According to PBEsol at r2SCAN's lattice, the Ge–N complex (Ge$_{\mathrm{Ga}}$–N$_{\mathrm{i}}$) in GaN (charge +1, C1 but nearly Cs symmetry, local vibrational mode: the 3rd highest of 4, mostly of atoms other than the defect's N) (remark: may lie within the host's longitudinal optical band) has a harmonic wavenumber of 748 cm-1.
According to harmonic transition-state theory on optB88-vdW//rev-vdW-DF2, the reaction cyclo[CCCHCHCH]* → cyclo[CCCCHCH]* + H* on Si/Ti-terminated Ti5Si3(0001) (remark: the same calculation in rev-vdW-DF2 missed its lab check on barriers; the program warned about an electronic state) has a log10 of the forward rate constant in s⁻¹ (200 °C) of -0.1, a log10 of the forward rate constant in s⁻¹ (300 °C) of 2.2, a log10 of the forward rate constant in s⁻¹ (400 °C) of 3.8 and a log10 of the backward rate constant in s⁻¹ (300 °C, per site at unit coverages) of -6.6.
According to r2SCAN, an O atom (bonded to 3 Ga; 2.57 Å from the defect) at interstitial H (charge -1; as a hydroxyl; nearest metals Ga at 2.5 Å, Ga at 2.6 Å, In at 2.6 Å, Ga at 2.8 Å and In at 2.8 Å) in amorphous In-Ga oxide (In:Ga = 1:2) (remark: such values missed their lab check; a learned potential made the glass; metals trap two of the electrons, and in HSE06 such forms are almost never as stable as charge +1; includes a lasting rearrangement of the glass) has a quadrupole coupling C_Q of ¹⁷O of 4.12 MHz and a field-gradient asymmetry η of 0.54.
According to r2SCAN on HSE06 geometries, the La–Y complex (La$_{\mathrm{Hf}}$–Y$_{\mathrm{Hf}}$) in monoclinic HfO$_{2}$ (charge -1, spin 1/2, about C1 symmetry, nucleus: Hf with 7 O at 2.03 to 2.30 Å, 4.0 Å from the atom with the most spin) (remark: this charge is never the stable one; the isotropic part lacks core polarization) has an isotropic ¹⁷⁷Hf hyperfine coupling a of 5.27 MHz and an axial ¹⁷⁷Hf hyperfine coupling b (A∥ = a + 2b) of 3.39 MHz.